| Formula | Space group | Method | Result |
|---|---|---|---|
| copper aluminum sulfide | #31 | HSEsol | median of the optical transition energies 6.983 eV |
| Be$_{8}$HfSc$_{3}$ | #69 | hybrid DFT (HSE06) | average DOS within approximately ±0.4 eV of the Fermi level 0.444 states/eV per atom |